formula	symmetry	functional	DOS within ~0.2 eV of E$_{F}$ [states/eV per atom]
HfSeSnTe$_{3}$	Pm	r²SCAN	0.223